formula & symmetry & system & theory & remark & result \\
\hline
In-Zn-O in the amorphous phase (In:Zn at. ratio 5:1) & - & In atom (bonded to 5 O; 3.64 Å from the defect) at an O vacancy holding one H (charge +1; as H on metal; the missing O was bonded to 3 In; nearest metals In at 1.9 Å, In at 2.0 Å, In at 2.1 Å, In at 3.6 Å and In at 3.7 Å) & LAK on r2SCAN geometries & such values missed their lab check, which had only other elements; a learned potential made the glass; the sign means little, as η is near 1 & ¹¹⁵In NMR quadrupolar coupling parameter C_Q 83 MHz \\
O vacancy in the near-interface region of SiO$_{2}$ on strained Si$_{0.75}$Ge$_{0.25}$(001) (matched to Si) & - & 0.9 Å into the Si0.75Ge0.25 from interface 1, total charge 0, reaction: Si-Si + H2O → Si-OH + H-Si & HISS & one path at one site in one model; the bonds that change differ from those named; the reactants have a lower arrangement; not checked against measurements & E$_{IS}$ relative to neutral site + H$_{2}$O(g) 0.09 eV \\
second transition state of the Si-N bond-breaking wet-etch reaction between aqueous HF and Si(OH)$_{3}$-NH$_{2}$ (SiN_x cluster model) & - & 1 further explicit water, etchant at 1 mol/L, associative path; at this point: Si-N breaks & ωB97M-V/SMD//B3LYP-D4 & - & Wiberg bond index of the Si–N bond to the leaving group 0.12; IAO partial charge of the central Si 1.97 e; charge of the departing N atom in the intrinsic atomic orbital basis -0.85 e \\
Cl adatom on Ni/Si-terminated NiSi(111) with 2.6 PF$_{3}$ per nm² preadsorbed & - & in-plane cell area 1.16 nm² & r2SCAN+rVV10//rev-vdW-DF2 & the same calculation in rev-vdW-DF2 missed its lab check on clean surfaces & energy of adsorption (negative = exothermic) -4.08 eV; ΔE$_{ads}$ relative to the clean surface (positive = weaker adsorption) -0.11 eV \\
the aqueous oxidation of the Si-Si bond of SiH3-SiH3 (a cluster model of silicon) by H2O2 & - & 6 further explicit waters, etchant at 1 mol/L, multistep oxidation & ωB97M-V/SMD//B3LYP-D4 & this method missed its lab check & ΔG of the reactant complex vs. separated reactants (25 °C) 28.0 kJ mol⁻¹; free energy of TS1 with respect to the isolated reactants at 25 °C (Si–O formation with 2 H transfers) 102.3 kJ mol⁻¹; ΔG$_{IM}$ relative to the sum of the isolated reactants (adduct intermediate, T = 25 °C) 91.2 kJ mol⁻¹; ΔG‡ of TS2 measured from the separated reactants at 25 °C (Si–O formation with Si–Si and O–O scission and 2 H transfers) 129.3 kJ mol⁻¹; product-complex free energy at 25 °C, referenced to the free reactants -474.1 kJ mol⁻¹ \\
Ti(cyclo[CCHCHCHCH])(CH3)2Cp adsorbed on Si/Ti-terminated Ti5Si3(0001) & - & - & rev-vdW-DF2 & this method missed its lab check; the program warned about an electronic state; an adsorbate's ring lies on the surface, and has nearly left its metal & formation energy E$_{f}$ with respect to solid titanium and gaseous CH$_{4}$ and H$_{2}$ 9.42 eV \\
amorphous mixed oxide of indium, gallium and zinc in the atomic proportions 1:3:2 & - & Ga atom (bonded to 4 O; 3.55 Å from the defect) at an O vacancy (charge +2; the missing O was bonded to 1 In, 1 Ga and 2 Zn; nearest metals Ga at 1.9 Å, Zn at 2.3 Å, Zn at 2.3 Å, In at 2.8 Å and Zn at 3.4 Å) & LAK on r2SCAN geometries & such values missed their lab check; a learned potential made the glass & ⁷¹Ga C_Q -13.9 MHz \\
amorphous InGaZnO$_{4}$ slab bearing 6.9 OH per square nanometer of surface & - & loss peak (mostly the O-H stretch of OH bonded to Ga) in the infrared difference spectrum (after less before, reacting groups only, field normal to the surface, 20 cm-1 line width) of the step O-H* + HfCl4 → O-HfCl3* + HCl, in-plane cell area of 1.2 nm² & r2SCAN+rVV10 & such values missed their lab check in r2SCAN+rVV10; one small patch, and a learned potential made the glass; the product may have lower forms & harmonic frequency 3814 cm⁻¹ \\
perovskite SrTiO3 with 4 Bi for Sr and 4 Sc for Ti in 8 formula units & - & one quasi-random cell, stress-free, space group Cc, pseudocubic axes a ≤ b ≤ c & PBEsol & not checked against measurements & unit-cell edge length a 3.967 Å; b-axis length 3.998 Å; c-axis length 3.998 Å; volume per formula unit 63.41 Å³; ⟨B–X–B⟩ angle (B = octahedral cation, X = bridging anion) 157.1 deg; maximum deviation of the cell angles from 90° 0.4 deg \\
amorphous mixed oxide of indium, gallium and zinc in the atomic proportions 2:1:2 & - & In atom (bonded to 5 O; 2.57 Å from the defect) at interstitial H (charge -1; as a hydroxyl; nearest metals In at 2.6 Å, Zn at 2.6 Å, Zn at 2.6 Å, In at 2.7 Å and In at 2.8 Å) & HSE06 on r2SCAN geometries & such values missed their lab check, which had only other elements; a learned potential made the glass; it may ionize in a larger cell; metals trap two of the electrons, and in HSE06 such forms are almost never as stable as charge +1 & ¹¹⁵In NMR quadrupolar coupling parameter C_Q 53 MHz \\
Mo & Im$\bar{3}$m & substitutional Ru-Ru pair on Mo sites, supercell with 108 lattice sites & PBEsol on rescaled r2SCAN geometries & the same calculation in r2SCAN missed its lab check on indium's pairs in Cu and Ag & E$_{bind}$ for the most energetically favourable geometry found (positive if bound) 0.102 eV \\
zinc-blende BN & - & complex of substitutional Mg on the B site and substitutional Mg on the B site (MgB–MgB), charge -1, spin 1/2, about C2v symmetry, nucleus: B with 4 N at 1.46 to 1.60 Å, 1.46 Å from the atom with the most spin, mean of 2 alike & HSE06 & in a test radical the isotropic part was over 25% off the all-electron value & ¹¹B isotropic HFCC -19.8 MHz; A$_{dip}$(¹¹B) (A∥ = A$_{iso}$ + 2A_dip) 2.31 MHz \\
V_Si near the interface of ZrO$_{2}$ over SiO$_{2}$ on Si(001) & - & on the Si side, 1.7 Å from interface 1 (SiO$_{2}$ on the top (001) face of Si), site with 4 Si nearest neighbors & HSE06 & one site in one model; one charge is only metastable; a nearby site is lower; a lower state of another sort isn't counted; includes a wider rearrangement of the stack; not converged with the cell's size; this method missed its lab check & thermodynamic charge-state transition energy (-1/-2) from the top of the silicon valence band 1.18 eV; depth of the (-1/-2) transition level below the Si conduction band edge -0.05 eV; -1/-2 trap level above the valence band edge of amorphous SiO$_{2}$ 5.14 eV; trap level (-1/-2) below E$_{C}$ of a-SiO$_{2}$ 2.33 eV; -1/-2 trap level above the valence band edge of amorphous ZrO$_{2}$ 4.27 eV; trap level (-1/-2) below E$_{C}$ of a-ZrO$_{2}$ 0.79 eV \\
elementary step HCO* → CO* + H* on the Al/Cu-terminated θ-CuAl$_{2}$(101) surface & - & - & harmonic transition-state theory on RPBE//rev-vdW-DF2 & the surface itself rearranges & decadic logarithm of the forward rate coefficient in s⁻¹ at 200 °C 9.6; decadic logarithm of the forward rate coefficient in s⁻¹ at 300 °C 10.6; decadic logarithm of the forward rate coefficient in s⁻¹ at 400 °C 11.2 \\
reaction Ni(Me-amd)2* → Ni(Me-amd)* + Me-amd* on Al/Ni-terminated NiAl(110) precovered with 2.4 Me-amd per nm² & - & 1.64 nm² cell, Me-amd: N,N'-dimethylacetamidinate & harmonic transition-state theory on rev-vdW-DF2 & this method missed its lab check on clean surfaces' barriers; the barrier may be far too high, as the path may not begin at the reactant's lowest pose; the saddle has no imaginary mode on a rigid slab; any barrier to entering the layer is left out; may be too fast, as any rise to the separated fragments isn't counted & log10 of the reactive sticking probability at 300 °C, assuming no blocking by the layer -0.4 \\
amorphous AlN with one added Ge atom & - & q = 0, ensemble mean over amorphous models, lowest-energy site in each & r²SCAN & this method missed its lab check; a learned potential made the glass & minimum interatomic distance to Ge 1.93 Å \\
an N vacancy with added F near the interface of SiO2 on GaN(1-100) & - & 0.5 Å into the GaN from interface 1 & TASK & one site in one model; a metastable level in HSE06; the same calculation in HSE06 missed its lab check & +2/+1 trap level above the GaN valence band edge 1.57 eV; +1/0 trap level above the GaN valence band edge 1.17 eV \\
hydroxylated wz-ZnO(10$\bar{1}$0) surface bearing 3.0 terminal and 3.0 bridging OH plus 3.0 H$_{2}$O per nm² & - & reaction O-H* + SiH2(NEt2)2 → O-SiH2(NEt2)* + HNEt2 (first ligand exchange), A = 1.34 nm² per surface cell & r2SCAN+rVV10 & not checked against measurements & adsorption energy before reaction, E(adsorbed) − E(separated) -0.89 eV; energy change on going from the separated reactants to the separated products 0.15 eV; reaction energy at the most stable site found, from separated reactants to separated products -1.02 eV \\
Cu & Fm-3m & Ir-O pair (Ir on Cu's site and interstitial O), 108-site supercell, 4.07 Å apart, sharing 1 host neighbour, O beside 6 Cu & r²SCAN & not checked against measurements & pair binding energy (positive when binding is favorable) -0.004 eV \\
otherwise clean AlN(11-20) & - & reaction N2H4(g) + H* → N2H3* + H2(g) (exchange with a surface group; the molecule's H atom bonds to the surface group's H atom, and the rest of the molecule stays on the surface) at a surface Al atom, 1.07 nm² cell & HSE06-D3(BJ)//r2SCAN+rVV10 & not checked against measurements; the barrier may be largely the molecule's release from another site & intrinsic activation energy (adsorbed state to transition state) 1.46 eV; relative energy of the TS (separated reactants = 0) -0.96 eV; reverse activation barrier from an intermediate 0.72 eV \\
Mo$_{2}$N & I4$_{1}$/amd & substitutional Zr on the Mo site (ZrMo) & PBEsol on r2SCAN geometries & not checked against measurements; the host's order may not be its lowest; the perfect host can distort, which makes this less sure; may not be converged with the cell's size & solution energy of Zr relative to bulk Zr and bulk Mo -1.88 eV \\
Pca2_1 HfO$_{2}$ (111) slab in vacuum (6 cation layers) & - & polar axis c, with 1 × (OH⁻ added on the positive face and H⁺ added on the negative face), doped with 2 N for O and 1 O vacancy per 45 Å² cell, dopants in the outermost cation layer at the polarization's positive face & r2SCAN on r2SCAN+rVV10 geometries & not checked against measurements; includes a lasting rearrangement of the host & ΔE$_{sol}$ (reactant NH$_{3}$, product H$_{2}$O) 2.099 eV per N \\
reaction Co(tmeda)Cl2(g) + 1/2 Si2H6(g) → Co(s) + CH3N(CH3)CHCHN(CH3)CH3(g) + SiCl2(g) + 5/2 H2(g) & - & tmeda: tetramethylethylenediamine & RPBE//rev-vdW-DF2 & this method missed its lab check, putting depositions too far uphill & electronic reaction energy ΔE$_{r}$ 1.24 eV; Gibbs reaction energy at 200 °C, all gases at 1 bar each -1.09 eV; Gibbs reaction energy at 300 °C, all gases at 1 bar each -1.49 eV; Gibbs reaction energy at 400 °C, all gases at 1 bar each -1.90 eV \\
a single Cl adatom on bare α-quartz SiO2(0001), closed by siloxane bridges & - & - & rev-vdW-DF2 & the same calculation in r2SCAN+rVV10 missed its lab check on barriers & lowest hopping diffusion barrier 0.092 eV; hopping barrier in the direction with the second-lowest diffusion barrier 0.096 eV \\